Simulation summary

r2SCAN gives Mo2AlC MAX phase (at 3 GPa) a volume of 13.0 Å³ per atom. GFN1-xTB (tight binding) gives InB6As7 (Fmm2) a frequency of the lowest Γ-point optical mode (negative values denote imaginary frequencies) of -237.0 cm-1.